Computed values

the reaction N2H4* → NH2NH* + H* on Ir(211) precovered with 1.6 hfac per nm² (1.82 nm² cell, hfac: hexafluoroacetylacetonate) was studied in r²SCAN+rVV10//rev-vdW-DF2 (remark: the same calculation in rev-vdW-DF2 missed its lab check on clean surfaces' barriers), where its transition-state energy relative to the adsorbed reactant equals 1.08 eV and its ETS − E(separately adsorbed products) equals 1.05 eV.
Within rev-vdW-DF2, the dissociation step *Rh(CH2CHCH2)(CO)2 → *Rh(CH2CHCH2)(CO) + *CO on the (100) facet of Rh (remark: this method missed its lab check; it probably has a faster way to split) is found to have a transition-state energy relative to the adsorbed reactant of 0.15 eV and a transition-state energy referenced to the vapor-phase reactant of -3.58 eV.
the reaction Si2H6* → 2 SiH3* on Ni-terminated δ-Ni2Si(100) (axes b < a < c) precovered with 2.9 PF3 per nm² (slab area 1.05 × 10⁻¹⁴ cm² per cell) was studied in RPBE//rev-vdW-DF2 (remark: the layer rearranges into a higher form than its reference, and a lower one may exist; it may split as it lands; the barrier may be too high, as the path starts above the reactants' lowest state; the saddle has no imaginary mode on a rigid slab; the barrier may be too low, as DFT didn't follow the whole path; an earlier saddle may be higher), where its transition-state energy relative to the adsorbed reactant equals 1.00 eV.
the reaction Mo(C6H6)2* → Mo(cyclo[CCHCHCHCHCH])(C6H6)* + H* on Si-terminated tetragonal MoSi2(112) precovered with 4.8 I per nm² (slab area 1.65 × 10⁻¹⁴ cm² per cell) was studied in r²SCAN+rVV10//rev-vdW-DF2 (remark: the same calculation in rev-vdW-DF2 missed its lab check on clean surfaces' barriers; includes a transfer of charge that depends on the cell, and is probably overstated; the surface itself rearranges; the layer rearranges into a higher form than its reference, and a lower one may exist; only an estimate, as no saddle converged), where its transition-state energy relative to the adsorbed reactant equals 1.24 eV.
the reaction Ru(CH3C(CH2)CH3)Cl(CO)3* → RuCl(CO)3* + CH3C(CH2)CH3* on Al/Ru-terminated RuAl(110) was studied in r²SCAN+rVV10//rev-vdW-DF2 (remark: the same calculation in rev-vdW-DF2 missed its lab check; a ligand is bound by another atom than usual; the barrier may be far too high, as the path may not begin at the reactant's lowest pose; the slab's lower magnetic state isn't used), where its transition-state energy relative to the adsorbed reactant equals 1.54 eV.
Within optB88-vdW//rev-vdW-DF2, the bond-breaking step HCOOH* → COOH* + H* on oxygen-precovered molybdenum (110), 6.2 O nm⁻² (slab area 1.12 × 10⁻¹⁴ cm² per cell) (remark: the same calculation in rev-vdW-DF2 missed its lab check on clean surfaces' barriers; the barrier may be too high, as the path starts above the reactants' lowest state; the layer rearranges into a higher form than its reference, and a lower one may exist) is found to have a transition-state energy relative to the adsorbed reactant of 0.52 eV.
Within r²SCAN+rVV10//rev-vdW-DF2, the reaction Ru(CH2CHCH2)2(cod)* → Ru(CH2CHCH2)(CH2CCH2)(cod)* + H* on Ru(0001) precovered with 10.1 H per nm² (1.59 nm² cell, cod: 1,5-cyclooctadiene) (remark: the same calculation in rev-vdW-DF2 missed its lab check on clean surfaces' barriers; the search may have missed a lower arrangement of the layer) is found to have a transition-state energy relative to the adsorbed reactant of 0.87 eV.
Within rev-vdW-DF2, the reaction Al(N(CH3)2)2I* → Al(N(CH3)2)2* + I* on Al/Cu-terminated θ-CuAl2(101) (remark: this method missed its lab check) is found to have a transition-state energy relative to the adsorbed reactant of 0.49 eV and a transition-state energy referenced to the vapor-phase reactant of -2.02 eV.
the reaction Ti(CH3)2Cp2* → Ti(cyclo[CCHCHCHCH])(CH3)2(Cp)* + H* on Si-terminated C54-TiSi2(111) precovered with 7.7 CH3 per nm² (1.82 nm² cell) was studied in RPBE//rev-vdW-DF2 (remark: the surface itself rearranges; the reactant is unbound in this method, so this means little), where its transition-state energy relative to the adsorbed reactant equals 3.72 eV.
Within optB88-vdW//rev-vdW-DF2, the cyclo[CHCHCHCHCHCHCHCH]* → cyclo[CCHCHCHCHCHCHCH]* + H* step on η2-CuAl(001) (Al/Cu termination, axes b < c < a) (remark: the same calculation in rev-vdW-DF2 missed its lab check; a much lower path may exist) is found to have a transition-state energy relative to the adsorbed reactant of 1.87 eV and a transition-state energy referenced to the vapor-phase reactant of -0.72 eV.
Within r²SCAN+rVV10//rev-vdW-DF2, the reaction Zr(N(CH3)2)3(Cp)* → Zr(N(CH3)2)3* + (Cp)* on Al-terminated D023-ZrAl3(110) (remark: the same calculation in rev-vdW-DF2 missed its lab check; only an estimate, as no saddle converged) is found to have a transition-state energy relative to the adsorbed reactant of 1.31 eV and a transition-state energy referenced to the vapor-phase reactant of -0.53 eV.
the reaction SiHCH3* → CH3* + SiH* on Ni/Si-terminated NiSi(010) (axes b < a < c) was studied in rev-vdW-DF2 (remark: this method missed its lab check), where its transition-state energy relative to the adsorbed reactant equals 0.86 eV.
Within rev-vdW-DF2, CH3CH(CH2)NCHCHNCH(CH3)CH3(ads) → CH3CH(CH3)NCHCHNC(CH2)CH3(ads) + H(ads) on Al-terminated NiAl(100) (remark: this method missed its lab check) is found to have a transition-state energy relative to the adsorbed reactant of 0.76 eV.